| compound | case | method | remark | surface density of contacts between the film's Zr and the electrode's Al [per nm²] | length of the shortest contact between zirconium in the film and aluminum in the electrode [Å] | mean contact distance between the film's zirconium and the electrode's aluminum atoms [Å] |
|---|---|---|---|---|---|---|
| shorted capacitor of polar (Pca21) Hf0.5Zr0.5O2 (001) on Ti-ended TiN(111) and under Al(111) | 8 cation planes thick, ordered alloy, rock-salt TiN and fcc Al strained to fit the film, abrupt single-domain model, polarization counted from cubic fluorite, polarized toward the top interface, at the interface that the polarization points toward | r²SCAN+rVV10 | not checked against measurements; the top electrode is strained by up to 6.9%; an electrode reconstructed | 15.1 | 2.94 | 3.06 |